* β-Al0.5In0.25Ga1.25O3/β-Ga1.5Al0.5O3 (substrate: β-In0.25Ga1.75O3(010)): a dielectric-dependent hybrid with spin–orbit coupling electron barrier from the first layer into the second 0.185 eV, calculated first layer's gap 5.07 eV, calculated second layer's gap 5.24 eV
* film of Al(110) [Fm-3m] on MgAl2O4(110) [Fd-3m]: r2SCAN+rVV10 with HSE06 band edges (remark: this method failed a lab check: a barrier's change between two metals on one substrate) electron barrier 2.90 eV, hole barrier 4.37 eV